According to MEAM (force field), cubic AlPt$_{3}$ (biaxial ε$_{∥}$ = +1.6%, (001) plane) has an E$_{strained}$ − E$_{unstrained}$ of 5.729 meV per atom and an average of the two in-plane principal stresses (tension taken as positive) of 3.792 GPa. At the HSE06@PBE level, ZrHfSr$_{2}$O$_{6}$ in Fm-3m shows a calculated bandgap of 5.39 eV.